First-principles data

Within r²SCAN+rVV10, SrHg₂In₂ (I4/mmm, #139) is found to have a formation energy from the elements of -0.44 eV atom⁻¹.
ThZrC₂ (R3̄m, #166) (spin-restricted) was studied in DFT (r2SCAN), where its formation energy from the elements equals -0.57 eV atom⁻¹.
Ag₂SiSe₃ (Cmc2₁, #36) was studied in DFT (r2SCAN), where its formation energy from the elements equals -0.32 eV atom⁻¹.
Ba₃SrZn₂W₂O₁₂ (R3m, #160) was studied in r²SCAN+rVV10, where its formation energy from the elements equals -2.77 eV atom⁻¹.
Within DFT (r2SCAN), NaYTe₄ (P4/nbm, #125) is found to have a formation energy from the elements of -1.02 eV atom⁻¹.
Cu₃GeP₇ (P2₁/m, #11) was studied in DFT (r2SCAN), where its formation energy from the elements equals -0.14 eV atom⁻¹.
Within DFT (r2SCAN), LaScGe (I4/mmm, #139) is found to have a formation energy from the elements of -0.83 eV atom⁻¹.
Sc₂SeS (R3m, #160) was studied in DFT (r2SCAN), where its formation energy from the elements equals -1.98 eV atom⁻¹.
La₅Ir₁₉P₁₂ (P6̄2m, #189) was studied in DFT (PBEsol), where its formation energy from the elements equals -0.83 eV atom⁻¹.
Within r²SCAN+rVV10, InAsS₃ (Cmc2₁, #36) is found to have a formation energy from the elements of -0.44 eV atom⁻¹.
Within DFT (r2SCAN), CaDy₂Te₄ (P2/m, #10) is found to have a formation energy from the elements of -1.74 eV atom⁻¹.
Within DFT (r2SCAN), Ta4GaB (P4/nbm) is found to have a formation energy from the elements of -0.38 eV atom⁻¹.